Computed values

According to r²SCAN+rVV10, Pt3Se2 (Pnnm) has a formation energy of -0.31 eV/atom. At the r²SCAN+rVV10 level, Mg3O2S (Pmc2_1) shows a formation energy of -2.51 eV/atom. According to r²SCAN+rVV10, RhAs4 (R-3m) has a formation energy of -0.09 eV/atom. At the r2SCAN meta-GGA level, 1T-Sc2CCl2 shows a formation energy of -1.82 eV/atom.